First-principles data

amorphous Hf–La–Ta–O (16 at.% Hf, 13.5 at.% La, 5.2 at.% Ta and 65.3 at.% O) by r2SCAN+rVV10 (remark: a learned potential made the glass) => density 7.912 g/cm³, elastic modulus 106.242 GPa, ⟨CN_cation⟩ 6.551, mean nearest-neighbour bond distance 2.263 Å, formation energy -3.665 eV per atom
amorphous In8Ga5Te87 by r2SCAN+rVV10 (remark: a learned potential made the glass; this method failed its lab check; its conductivities tend to be low) => Allen-Feldman thermal conductivity at 100 K 0.125 W/mK, Allen-Feldman thermal conductivity at 150 K 0.129 W/mK, Allen-Feldman thermal conductivity at 200 K 0.131 W/mK, Allen-Feldman thermal conductivity at 250 K 0.132 W/mK, Allen-Feldman thermal conductivity at 400 K 0.132 W/mK, Allen-Feldman thermal conductivity at 500 K 0.133 W/mK
amorphous Hf–Al–O–N (23 at.% Hf, 16.6 at.% Al, 39.2 at.% O and 21.1 at.% N) by r2SCAN+rVV10 (remark: a learned potential made the glass) => mean Born effective charge of aluminum 2.89 e, mean Born effective charge of hafnium 4.66 e, mean Born effective charge of nitrogen -2.89 e, mean Born effective charge of oxygen -2.39 e
amorphous Ga–In–Sn–Zn–O (11.2 at.% Ga, 11.2 at.% In, 11.2 at.% Sn, 5 at.% Zn and 61.2 at.% O) by r2SCAN+rVV10 (remark: a learned potential made the glass) => density 6.30 g/cm³
amorphous As47Ge22Se31 by r2SCAN+rVV10 (remark: a learned potential made the glass; this method failed its lab check; its conductivities tend to be low) => Allen-Feldman thermal conductivity at 600 K 0.172 W/mK
amorphous Hf–Sc–Si–O–N (22.7 at.% Hf, 13.4 at.% Sc, 4.5 at.% Si, 29.7 at.% O and 29.7 at.% N) by r2SCAN+rVV10 (remark: a learned potential made the glass; this method failed its lab check; its conductivities tend to be low) => Allen-Feldman thermal conductivity at 300 K 0.785 W/mK, thermal diffusivity at 300 K 0.329 mm²/s
amorphous Hf31Zr24Mg23Al22 oxide by r2SCAN+rVV10 (remark: a learned potential made the glass) => harmonic phonon specific heat at 100 K 0.156 kJ/(kg K), harmonic phonon specific heat at 150 K 0.247 kJ/(kg K), harmonic phonon specific heat at 200 K 0.322 kJ/(kg K), harmonic phonon specific heat at 250 K 0.378 kJ/(kg K), harmonic phonon specific heat at 300 K 0.420 kJ/(kg K), harmonic phonon specific heat at 400 K 0.474 kJ/(kg K)
amorphous As5Sb2Te3 by r2SCAN+rVV10 (remark: a learned potential made the glass) => density 5.57 g/cm³